Formula & Symmetry & System & Theory & A_iso(¹³C) [MHz] & Axial component b of the carbon-13 hyperfine tensor (A∥ = a + 2b) [MHz] & Spin-up minus spin-down electron count in the atom's Voronoi cell [electrons] \\
\hline
4H-silicon carbide & P6₃mc & O substituting for C paired with a missing C atom, 4H polytype, charge -1, spin 1/2, on the hexagonal site of C and the quasi-cubic site of C, about Cs symmetry, nucleus: C with 4 Si at 1.84 to 2.19 Å, 2.19 Å from the atom with the most spin, mean of 2 alike & PBEsol on HSE06 geometries & 55.0 & 3.95 & 0.056 \\